Simulation summary

1. TaTi₂N₃ (space group Immm): SevenNet-l3i5 (machine-learned potential) compression modulus 297 GPa
2. NbSe₂, ultrathin sheet: WC electronic density of states near the Fermi level (within about 0.2 eV) 0.904 states/eV per atom
3. Ga₂NAs (space group R3m): PBE+D3(BJ) electronic density of states near the Fermi level (within about 0.2 eV) 0.129 states/eV per atom
4. beta-Sn₂Hg₃K₂S₈: PET-OMat-S (machine-learned potential) (remark: without LO-TO splitting) top zone-centre optical mode 351 cm-1
5. Zr₃Hf₃N₄O₆ (space group Cm): DFT (PBEsol) calculated E_gap 2.7 eV
6. Ti₃ZrO₈ (space group P2/m): DFT (PBEsol) volume 11 Å^3/atom
7. MgY₂P₂Br₂ (space group R3m): PET-OMat-S (machine-learned potential) lowest q = 0 optical phonon frequency ν_opt (minus sign if imaginary) 44.49 cm-1
8. La₃Si₂ (space group P4/mbm): r2SCAN+D4 electronic density of states near the Fermi level (within about 0.2 eV) 1.012 states/eV per atom
9. Nb₂Zr (space group Fd-3m): WC volume 20 Å^3/atom
10. W₂SSe₃, ultrathin sheet: r2SCAN meta-GGA average nearest-neighbor distance 2.472 Å, thickness d from the bottommost to the topmost atom 3.378 Å, lattice parameter a 3.282 Å, b-axis lattice constant 5.680 Å, mean distance between the tungsten site and the 6 closest atoms 2.504 Å
11. W₄S₅Te₃ (space group Pm), under 4 GPa: GW (G0W0@PBE) calculated direct gap Eg,dir 1.068 eV
12. ZrSrO₃ (space group Imma): DFT (PBEsol) theoretical density 5.477 g/cm3, average nearest-neighbor distance 2.170 Å, lattice parameter a 5.801 Å, b-axis lattice constant 8.145 Å, cell length c 5.822 Å, mean distance between the zirconium site and the 6 closest atoms 2.091 Å; vs measured: ZrSrO3 (Pnma): density = 5.48 g/cm³